DFT results

r2SCAN meta-GGA run on Rb2CuBrF6 in I4/mmm finished: magnitude of the Cu quadrupole coupling constant = 118 MHz, highest Cu NQR frequency = 59.1 MHz, electric field gradient V_zz at Br = 143 ×10²¹ V/m², asymmetry parameter η of the Br EFG tensor = 0.00, magnitude of the Br quadrupole coupling constant = 1068 MHz, highest Br NQR frequency = 534 MHz
r2SCAN meta-GGA run on SrAg2SnSi in I4mm finished: volume-normalised absorption cross-section of a small spherical particle in water over 400–700 nm = 17 μm²/μm³, volume-normalised absorption cross-section of a small spherical particle in water over 700–1350 nm = 11 μm²/μm³
r²SCAN+rVV10 shifted to the HSE06 gap run on Rb4At3Br in Cmmm finished: direct optical absorption onset E_onset at 1 μm⁻¹ = 4.05 eV, calculated absorption threshold measured from the band-gap energy = 0.08 eV, direct optical absorption onset E_onset at 10 μm⁻¹ = 5.08 eV, optical absorption coefficient for vertical transitions at a wavelength of 589 nm = 0.00 per μm, limiting efficiency of a 0.5-micrometre-thick solar cell based on the direct absorption spectrum = 0.0 %
r2SCAN meta-GGA run on HfZr3O in Pm-3m finished: shortest Zr–O bond length = 2.27 Å, shortest Hf–Zr bond length = 3.21 Å
r2SCAN meta-GGA run on K2Zr3OF12 in R-3m finished: C11 = 171 GPa, C12 = 64.0 GPa, C13 = 24.7 GPa, C33 = 71.1 GPa, C44 = 25.5 GPa, C14 = -2.5 GPa
r2SCAN meta-GGA run on CaBiGaO4 in Cmcm finished: shortest Ga–O bond length = 1.80 Å, shortest Bi–O bond length = 2.20 Å, shortest Ca–O bond length = 2.32 Å
r²SCAN+rVV10 run on CsTlNbBr6 in C2/c finished: effective DOS N_v (T = 300 K) = 1e+20 cm^-3, E(VB) − E(VB−1) in the spin channel of the valence-band maximum = 0.00 eV, energy spacing ΔE between the α- and β-spin valence-band tops = 1.54 eV
r²SCAN+U run on La2CuPtO6 in P21/c finished: magnetization M = 0.10 μB per atom
r²SCAN+U run on AgCoF3 in P-1 finished: C44 = 7.6 GPa, C55 = 7.6 GPa, C66 = 13.9 GPa, C14 = 0.3 GPa, C15 = 2.1 GPa, C16 = -0.4 GPa
r2SCAN meta-GGA run on Sc4N2S3 in C2/m finished: r2SCAN-calculated gap in the absence of spin-orbit effects = 1.73 eV
r2SCAN meta-GGA run on Ta2Ni9Ge in P4/mmm finished: dip position in the reflection spectrum = 630 nm, reflectivity at the dip = 57 %
r2SCAN meta-GGA run on CoNiZnSn in F-43m finished: DOS at the Fermi level (SOC included) = 0.26 per eV per atom